Computed values

Task: estimate the r2SCAN with semicore states result for an O atom (bonded to 1 In and 2 Ga at 1.89 to 2.08 Å) in amorphous InGaZnO4 (a-InGaZnO4) (pristine, quenched model 2) (remark: such values missed their lab check; a learned potential made the glass).
Answer: ¹⁷O QCC (C_Q) 5.18 MHz